Computed values

compound & case & method & remark & specific resistance [fΩ m²] & R̄ (incident from bottom Ta) [%] & average reflection probability of electrons arriving from the overlying CoSi2 [%] & area-normalized Landauer conductance [×10¹⁵ S/m²] \\
\hline
the bcc Ta(110) / Si-terminated fluorite CoSi2(111) junction & listed from the bottom up, matched at 8:5 surface cells, strained by up to 0.8%, each crystal's close-packed rows turned from the last one's by 25° & PBEsol + spin-orbit coupling + Landauer transport & the same calculation in r2SCAN missed its lab check on sharp joins of pure metals; an idealized interface & 1.36 & 74.3 & 46.6 & 0.4457 \\